DFT results

Formula	Space group	System	experiment	Theory	Result
HfAu3	Pmmn	-	-	r2SCAN	superconducting temperature at other mu star (0.10) 0.32 K; superconducting temperature at other mu star (0.16) 0.00 K
GaAlCr2O6	R3, No. 146	300 K	-	r2SCAN+U	median free path (heat carriers) 99 nm; median speed (heat carriers) 4.7 km/s; median lifetime (heat carriers) 17 ps
CsAuSe	Cmcm, No. 63	-	-	r2SCAN+rVV10	percent change of axes for 1 percent of volume (a) 0.39; percent change of axes for 1 percent of volume (b) 0.15; percent change of axes for 1 percent of volume (c) 0.46
Sr2Al2SiO7	P21, No. 4	-	-	r2SCAN	strongest infrared line 804 cm-1; strongest infrared line's intensity 651 km/mol; total infrared intensity 7211 km/mol; highest polar longitudinal frequency 1050 cm-1
Zn2GeSiP4	I-4, No. 82	electrons as charge carriers	-	r2SCAN + SOC	Seebeck coefficient at 900 K (doping 1e+18 per cm³) -629 μV/K; Seebeck coefficient at 900 K (doping 1e+19 per cm³) -433 μV/K; Seebeck coefficient at 900 K (doping 1e+20 per cm³) -250 μV/K; Seebeck coefficient at 900 K (doping 1e+21 per cm³) -123 μV/K
Ba2MnNbO6	I4/mmm	at 300 K	-	r2SCAN+U	median free path (heat carriers) 21 nm; median speed (heat carriers) 3.1 km/s; median lifetime (heat carriers) 7.2 ps
alpha-V2O5	Pmmn	-	bulk modulus 50 GPa	r2SCAN+rVV10	highest mode slope -10.0 cm-1/GPa; highest mode Gruneisen parameter -0.47; least Gruneisen parameter of modes from 50 cm-1 -1.0; bulk modulus 48 GPa
CuSnIrS4	Imma, No. 74	-	-	HSE06 + SOC	undoped Seebeck coefficient (a, 900 K) -688 μV/K; undoped Seebeck coefficient (b, 900 K) -82 μV/K; undoped Seebeck coefficient (c, 900 K) -734 μV/K
MgZn2SeO6	C2/c, No. 15	-	-	r2SCAN	strongest infrared line 464 cm-1; strongest infrared line's intensity 1115 km/mol; total infrared intensity 6116 km/mol; highest polar longitudinal frequency 767 cm-1
D022 TaNi3	I4/mmm	-	-	r2SCAN	electron phonon coupling lambda 0.16; three lowest branches share of lambda 37 %; superconducting temperature 0.00 K; superconducting temperature anisotropic 0.00 K; Sommerfeld coefficient with phonon enhancement 4.0 mJ/(K² mol of formula units); states of both spins at Fermi level 0.37 per eV per atom
Sr3P4	Fdd2, No. 43	-	-	HSE06 + SOC	undoped Seebeck coefficient with scattering by density of states (900 K) -714 μV/K
CH10AlFN2O6P2	Cmcm	-	-	HSE06	electronic permittivity 2.30; refractive index 1.52; birefringence 0.029; reflectance below the gap 0.042; electronic polarisability 15.5 Å³ per formula unit